DFT results

W(C6H6)2 adsorbed on W(110) by detailed balance with unit sticking on rev-vdW-DF2 (remark: this method missed its lab check on binding energies) => base-10 logarithm of the desorption rate constant in s⁻¹ at 200 °C -4.3, base-10 logarithm of the desorption rate constant in s⁻¹ at 300 °C -0.8, base-10 logarithm of the desorption rate constant in s⁻¹ at 400 °C 1.7
reaction MeCpH* → (MeCp)* + H* on Si-terminated ZrSi2(021) (axes c < a < b), MeCpH: 1-methylcyclopentadiene by optB88-vdW//rev-vdW-DF2 (remark: not checked against measurements) => energy of reaction with all species adsorbed separately -0.18 eV
rhodium silicide Rh₂Si (No. 62), cleavage along the (001) plane, Co₂Si prototype, lattice parameters b < a < c, cut across a 0.80 Å interplanar gap, each side ending in Rh by r²SCAN (remark: r2SCAN probably overstates the clean faces' magnetism) => unrelaxed E_sep (opening δ = 1.05 Å) 2.530 J/m2, unrelaxed E_sep (opening δ = 1.4 Å) 3.244 J/m2, unrelaxed E_sep (opening δ = 1.9 Å) 3.936 J/m2, unrelaxed E_sep (opening δ = 2.6 Å) 4.427 J/m2, unrelaxed E_sep (opening δ = 3.6 Å) 4.677 J/m2, unrelaxed cleavage energy at full separation 4.761 J/m2
hydroxylated monoclinic HfO₂(1̄11) surface (2.3 terminal OH/nm², 2.3 bridging OH/nm²), Cr atom (bonded to 6 C) of intact adsorbed Cr(CO)6, adsorbate coverage of 0.76 per nm² by PBEsol ΔSCF on r2SCAN+rVV10 geometries (remark: not checked against measurements; a bond of the surface opens; less sure for a transition metal in a compound) => ΔBE(Cr 2p3/2) vs. gas-phase Cr(CO)₆ (reference Cr bonded to 6 C) -1.82 eV
wurtzite AlN (P63mc), S on N's site next to Si on Al's site, charge 0, C1 but nearly Cs symmetry, atom: the defect's Si, with 3 N, 2 Al and 1 S as neighbours by r²SCAN => Einstein frequency along the stiffest axis (all other atoms fixed) 518 cm⁻¹, Einstein-oscillator wavenumber ν̃_E for one atom vibrating along its second-stiffest axis in an otherwise rigid lattice 504 cm⁻¹, Einstein-oscillator wavenumber ν̃_E for one atom vibrating along its axis of smallest force constant in an otherwise rigid lattice 429 cm⁻¹
monoclinic ZrO2 (P21/c), Au on Zr's site, charge 0, spin 1/2, about C1 symmetry, nucleus: O with 3 Zr at 2.08 to 2.18 Å and 1 O at 2.38 Å, 2.38 Å from the atom with the most spin by HSE06 (remark: this charge is never the stable one) => atomic p spin population ρ_p (PAW sphere) 0.148 electrons
amorphous indium gallium zinc oxide with an atomic ratio of In:Ga:Zn = 3:1:2, O atom (bonded to 4 In; 2.32 Å from the defect) at an O vacancy with one H 3.6 Å away (charge -1; as H on metal; the missing O was bonded to 3 In and 1 Ga; the metals nearest to the vacant site are Zn at 1.5 Å, Ga at 1.6 Å, In at 2.5 Å, Zn at 2.8 Å and Zn at 3.5 Å) by r²SCAN (remark: such values missed their lab check; a learned potential made the glass; it may ionize in a larger cell; metals trap two of the electrons, and in HSE06 such forms are almost never as stable as charge +1) => electric quadrupole coupling constant C_Q of the O-17 nucleus 1.72 MHz, asymmetry parameter η of the electric field gradient tensor 0.67
C (Fd-3m), Ge on C's site next to a vacancy of C, charge 0, spin 1, about D3d symmetry by PBEsol on HSE06 geometries (remark: such values missed their lab check; not corrected for spin contamination) => D_SS 813 MHz, magnitude of the spin-spin contribution to the fine-structure parameter E 0.00 MHz
La_Hf in a-HfO₂ between ruthenium electrodes with (0001) surfaces, 8-fold O-coordinated site in a-HfO₂, 5.4 Å from the electrode's outermost plane at interface 1, 10.5×10¹³ cm⁻² by r²SCAN (remark: one site in one model) => charge state adopted at the electrode's Fermi energy -1 e, defect-induced gain in Bader electrons of the electrode -0.42, net Bader charge of the La atom 2.13 e, shortest bond distance from the La atom, to a neighboring O 2.330 Å
(Mg, Sb) co-doped anatase TiO₂ (1 Mg_Ti + 2 Sb_Ti in 16 f.u.), minimum-energy configuration among those examined, at zero applied stress by PBEsol (remark: the same calculation in r2SCAN+rVV10 missed its lab check; the rutile cell can't hold a distortion that may lower it; these methods wrongly put other TiO2 phases below rutile) => E − E_rutile -10.4 meV per formula unit
a single Na adatom on bare NiSi(010), in the setting Pnma, whose b is the shortest axis by transition-state theory on RPBE with r2SCAN+rVV10's prefactor (remark: the same calculation in r2SCAN+rVV10 missed its lab check on barriers; the thin slab distorts; the surface is metastable, as it has a lower form; only a scale, as the barrier is under 3 kT) => hopping rate per path in the easiest direction at 400 °C 1.2e+11 s⁻¹
polar o-phase ZrO₂ (Pca21, No. 29) with anion-site fractions of 1.56% N and 1.56% H, zero stress, Zr₃₂O₆₂NH supercell, lowest-energy unconstrained polarization switching path found for 32 formula units by HSE06 on r2SCAN+rVV10 geometries (remark: not checked against measurements; its saddle is one of uniform reversal) => polarization switching barrier 37.2 meV per formula unit
niobium phosphide NbP (No. 109), isolated 1.09 nm thick (112) slab, thickness: 10 atomic layers, termination: asymmetric (Nb on top), adsorbate: H (ordered, top side only), coverage: 3.4 atoms/nm² by r²SCAN (remark: this method missed its lab check on elements' work functions; magnetic here, unlike the bulk, perhaps spuriously) => (Φ_top + Φ_bottom)/2 4.22 eV
alpha-Al₂O₃, Hf dopant on an Al site adjacent to a Hf dopant on an Al site, charge 0, spin 1, about Ci symmetry, nucleus: Al with 6 O at 1.84 to 2.01 Å, 3.57 Å from the atom with the most spin, mean of 2 alike by PBEsol on HSE06 geometries (remark: the ground state is unsure; the isotropic part lacks core polarization) => ²⁷Al isotropic hyperfine coupling constant 8.51 MHz, ²⁷Al dipolar hyperfine coupling b (A_∥ = a_iso + 2b) 0.49 MHz
amorphous Ga-Zn oxide (Ga:Zn = 2:1), O atom (bonded to 2 Ga and 2 Zn; to 2 Ga and 1 Zn without the defect; 2.57 Å from the defect) at an O vacancy with one H 3.6 Å away (charge -1; as H on metal; the missing O was bonded to 2 Ga and 1 Zn; the metals nearest to the vacant site are Ga at 1.5 Å, Ga at 1.6 Å, Zn at 2.1 Å, Ga at 3.2 Å and Ga at 3.2 Å) by LAK on r2SCAN geometries (remark: such values missed their lab check; a learned potential made the glass; metals trap two of the electrons; includes a lasting rearrangement of the glass) => electric quadrupole coupling constant C_Q of the O-17 nucleus 4.74 MHz
the aqueous oxidation of the Zn-S bond of Zn(OH)(H2O)2-SH (a cluster model of ZnS) by H2O2, 3 further explicit waters, etchant at 1 mol/L, multistep oxidation by r2SCAN-D4/SMD//B3LYP-D4 (remark: this method missed its lab check; the change with temperature is unreliable; the metal has fewer neighbors than in many solids, so may react far more easily than its film; the metal may hold too few waters; ωB97M-V's barriers on metals are below measured ones) => log10 of the Eyring rate constant per bond (s⁻¹) at 80 °C and 1 M etchant 2.3
Mo (Im-3m), ordered alloy with Rh on 1 of 16 Mo sites, neutral Mo15Rh cell of symmetry Pm-3m, in tension along [100], other stresses relaxed by r²SCAN => interatomic distance for the most elongated Mo–Mo neighbor pair under 11.2% tensile strain 3.586 Å, interatomic distance for the most elongated Mo–Mo neighbor pair under 12.5% tensile strain 3.638 Å, interatomic distance for the most elongated Mo–Mo neighbor pair under 13.8% tensile strain 3.687 Å, interatomic distance for the most elongated Mo–Mo neighbor pair under 15% tensile strain 3.731 Å
(V_N + H) near the interface of polar-oriented Al₀.₂₅Ga₀.₇₅N with overlying SiO₂, in Al₀.₂₅Ga₀.₇₅N, 1.3 Å from the metal-polar Al₀.₂₅Ga₀.₇₅N(0001)/SiO₂ interface (no. 1) by HSE06 (remark: one site in one model; shallow levels aren't counted; the passivant doesn't stay bonded at the defect; includes a wider rearrangement of the stack; the defect moves or rebonds away from this site; its depth differs with its charge) => equilibrium charge state with E_F = E_VBM of Al₀.₂₅Ga₀.₇₅N 4 e, lowest-energy charge state with the Fermi level at the Al₀.₂₅Ga₀.₇₅N CBM -1 e
amorphous indium gallium zinc oxide with an atomic ratio of In:Ga:Zn = 3:1:1, metal atom (of those within 4 Å) whose 1s level changes most at interstitial H (charge +1) by LAK ΔSCF on r2SCAN geometries (remark: not checked against measurements; a learned potential made the glass; without the cell's charged background, about 0.2 eV higher per unit of positive charge; some sites include a lasting rearrangement of the glass) => average Zn 2p binding energy shift for 6 sites occupied by Zn, with respect to the Zn average in the defect-free film 0.32 eV, Zn 2p BE shift vs. the defect-free film's Zn mean (lowest of 6 Zn sites) 0.22 eV, highest Zn 2p core-level shift among 6 Zn sites, relative to the mean Zn 2p binding energy of the defect-free film 0.45 eV
amorphous MgAl₂O₄ with one added Ru atom, average of the lowest-energy sites of the cells by HSE06 on r2SCAN geometries (remark: not checked against measurements; a learned potential made the glass) => transition level ε(3+/4+) measured from the VBM 0.86 eV, transition level ε(2+/3+) measured from the VBM 1.94 eV, transition level ε(+/2+) measured from the VBM 2.88 eV, transition level ε(0/+) measured from the VBM 3.22 eV, transition level ε(−/0) measured from the VBM 4.62 eV
Ta diffusion along the coincidence interface of Rh(111) with O-terminated α-quartz SiO2(0001), matched at 13:4 surface cells, rotated by 13.9°, SiO2 strained by -1.5% and -1.5% by RPBE (remark: the same calculation in r2SCAN missed its lab check; an idealized interface) => Ta_Rh–V_Rh pair migration barrier along [1̄01] 2.57 eV, Ta_Rh–V_Rh pair migration barrier along [12̄1] 2.57 eV
the gas-phase dissociative electron attachment e⁻ + CrO2(NMe2)2 → CrO(NMe2)2 + O⁻ by ωB97M-V//ωB97X-D3(BJ) (remark: not checked against measurements; the double hybrid and the other functionals disagree) => 0 K thermochemical threshold energy 3.08 eV
amorphous In-Ga oxide (In:Ga = 1:1), In atom (bonded to 6 O; 3.76 Å from the defect) at interstitial H (charge +1; as a hydroxyl; nearest metals Ga at 2.5 Å, In at 2.7 Å, In at 2.7 Å, Ga at 2.8 Å and In at 3.1 Å) by HSE06 on r2SCAN geometries (remark: such values missed their lab check, which had only other elements; a learned potential made the glass) => ¹¹⁵In C_Q 302 MHz
cubic BAs, C dopant on an As site adjacent to a Si dopant on a B site, charge 0, C3v symmetry, local vibrational mode: the 6th highest of 9, mostly of atoms other than the defect's C and Si, in a phonon gap by r²SCAN (remark: its lab check passed, but had no case like this) => harmonic wavenumber 556 cm⁻¹
bare MgO(100), ordered monolayer of the amine C8H19N (R-NH2 → RNH2*, R = octyl), 3.79 molecules per nm², 1 per cell by r2SCAN+rVV10 on rev-vdW-DF2 geometries (remark: this kind of calculation missed its lab check; such changes were mostly too negative) => coating-induced work function change Δφ from the vacuum level shift under flat-band conditions -1.37 eV
amorphous indium hafnium oxide (In:Hf = 5:1 in atomic ratio) with interstitial hydrogen, Fermi energy at E_C, chemical potential set by ½H₂ by HSE06 (remark: a learned potential made the glass; not checked against measurements; some of its traps are shallow in r2SCAN, and may ionise in a larger cell) => formation energy standard deviation among defect sites, charge -1 0.50 eV
ferroelectric o-phase (Pca21) ZrO₂ (001) layer between two grounded Ti-terminated TiN (111) contacts, 8 cation planes thick, rock-salt TiN strained to fit the film, abrupt single-domain model, polarization counted from cubic fluorite, with 1 O added for each outermost cation at its top interface, polarized away from the top interface by LDA on r2SCAN+rVV10 geometries (remark: not checked against measurements; includes any change in the interface's reconstruction) => formation energy of the O-rich interface from the stoichiometric one, referenced to O₂ at 0 K without correction -5.32 eV per O added
amorphous gallium-zinc oxide (5:1 Ga:Zn), O atom (bonded to 3 Ga; 3.43 Å from the defect) at an O vacancy (charge +2; the missing O was bonded to 2 Ga and 1 Zn; nearest metals Ga at 2.1 Å, Ga at 2.5 Å, Zn at 2.6 Å, Ga at 2.9 Å and Ga at 3.3 Å) by LAK on r2SCAN geometries (remark: such values missed their lab check; a learned potential made the glass; includes a lasting rearrangement of the glass) => electric quadrupole coupling constant C_Q of the O-17 nucleus 5.15 MHz
gallium arsenide GaAs (No. 216), substitutional Ge on the As site at the Ga-core 90° Shockley partial, Burgers vector 1/6⟨112⟩, line along ⟨110⟩, glide plane (111), core structure: glide set, with the double-period reconstruction, one defect per 16.0 Å of line by HSE06 on r2SCAN geometries (remark: not checked against measurements; includes the potential of a charged line, which depends on the cell) => charge transition level ε(+1/-1) at the dislocation core, relative to the bulk VBM 0.76 eV
Si(100)-(2×1), with one F on each dimer atom, surface F atom (bonded to Si, and to Al of the adsorbate; 0.1 Å above the adsorbate-free surface's top heavy atom) beside reacted AlEt3 (split into C4H10AlF (with F from the slab, on F) and C2H5 (on Si)), coverage 0.85 per nm² by r2SCAN+rVV10 (remark: other products may be lower) => bond distance R(F–Si) 1.68 Å, F–Al(ads) bond length 2.03 Å
XeF₂ on a Ge(100)-(2×1) slab whose dimers each hold one OH and one H, with all OH on the same side of the row, coverage 0.78 × 10¹⁴ cm⁻², molecular state by r2SCAN+rVV10 (remark: at best metastable, as a reacted form is lower in r2SCAN+rVV10) => shortest H-bond distance r(H···F), surface O-H donor 1.88 Å, largest Xe-F bond length change, adsorbed minus free molecule 0.045 Å
wurtzite ZnO, Sb dopant on a Zn site, overall spin moment 0 μB when the defect charge is +3, 1 μB when it is +2, metastable arrangement when it is +2 by r²SCAN (remark: one charge is never the lowest (negative U); from an extrapolated curve; such values missed their lab check) => Franck–Condon shift d_FC in charge state +2, from the geometry of charge state +3 0.51 eV, Huang–Rhys factor S for relaxation in charge state +2 from the geometry of charge state +3 13